Simulation summary

[PBE+SOC] rhombohedral Sb (R3̄m, No. 166), uniaxially strained by +1.5% along [0001], zero transverse strain (remark: doubtful: the k-mesh, or the interpolation on it, may be too coarse): density of states within about 0.2 eV of the Fermi level = 0.064 states/eV per atom
[DFT (PBEsol)] NdLaBr4, sheet: density of states within about 0.2 eV of the Fermi level = 1.005 states/eV per atom, spin polarisation near the Fermi level = 74.64 %, largest spin moment on one atom = 3.425 μB
[DFT-LDA] NbSSe (P6₃mc, No. 186), at the lattice parameters of MoSSe: density of states within about 0.2 eV of the Fermi level = 0.912 states/eV per atom
[DFT (PBEsol)] fcc Pt: density of states within about 0.2 eV of the Fermi level = 1.798 states/eV per atom, mean Fermi velocity = 4.332 10⁵ m/s, shear modulus (Hill average) = 67.75 GPa, Young's modulus (Hill average) = 188.6 GPa, elastic constant C11 = 360.8 GPa, elastic constant C12 = 254.9 GPa; vs measured: shear modulus = 61 GPa (fcc), Young's modulus = 170 GPa (fcc), C11 = 347 GPa (cubic, single crystal, 298 K), C12 = 250.7 GPa (single crystal, 300 K)
[SCAN] Co₂Si (P6₃/mmc, No. 194), external pressure of 6 GPa: density of states within about 0.2 eV of the Fermi level = 0.681 states/eV per atom
[DFT (PBEsol)] CoBr₂, 2D sheet, at the lattice parameters of CoCl₂: density of states within about 0.2 eV of the Fermi level = 1.742 states/eV per atom, spin polarisation near the Fermi level = -77.74 %, largest spin moment on one atom = 2.287 μB
[r2SCAN meta-GGA] rutile WO2 (P42/mnm): density of states within about 0.2 eV of the Fermi level = 0.290 states/eV per atom
[r2SCAN meta-GGA] C15 TaV₂: density of states within about 0.2 eV of the Fermi level = 1.296 states/eV per atom
[PW91] Ti2CuAl (Pmmm), +4.5% shear strain between [001] and [100]: density of states within about 0.2 eV of the Fermi level = 1.020 states/eV per atom
[DFT-LDA] Zr₂PtNiSi₄ (Pm, No. 6), (001)-plane biaxial strain: -2%: density of states within about 0.2 eV of the Fermi level = 0.269 states/eV per atom
[DFT (PBEsol)] MnFeNi (I4mm), +1.5% biaxial strain in the (001) plane (remark: doubtful): density of states within about 0.2 eV of the Fermi level = 1.417 states/eV per atom, spin polarisation near the Fermi level = 8.82 %, largest spin moment on one atom = 0.294 μB, energy relative to the unstrained cell = 30.87 meV/atom
[DFT (PBEsol)] Li₂NiTiS₄ (P2/m, No. 10), uniaxially strained by +2% along [001], zero transverse strain: density of states within about 0.2 eV of the Fermi level = 0.472 states/eV per atom, spin polarisation near the Fermi level = -29.96 %, largest spin moment on one atom = 0.232 μB, energy relative to the unstrained cell = 1.664 meV/atom, uniaxial stress, positive in tension = 1.821 GPa
[r2SCAN+D3(BJ)] AgAsSe₂ (R3̄m, No. 166), external pressure of 1 GPa: density of states within about 0.2 eV of the Fermi level = 0.067 states/eV per atom
[DFT-LDA] VS2, sheet (remark: doubtful): density of states within about 0.2 eV of the Fermi level = 0.776 states/eV per atom, largest spin moment on one atom = 0.000 μB
[DFT (PBEsol)] ZrVC₂ (R3̄m, No. 166): density of states within about 0.2 eV of the Fermi level = 0.435 states/eV per atom, mean Fermi velocity = 4.067 10⁵ m/s, Drude plasma energy (mean over directions) = 4.492 eV, Drude plasma energy (in the basal plane) = 4.160 eV, Drude plasma energy (along c) = 5.091 eV, resistivity times mean free path, ρλ (mean over directions) = 11.29 10⁻¹⁶ Ω m²
[DFT-LDA] Re₂S₃Te (P3m1, No. 156): density of states within about 0.2 eV of the Fermi level = 0.807 states/eV per atom, spin polarisation near the Fermi level = 5.73 %, largest spin moment on one atom = 0.190 μB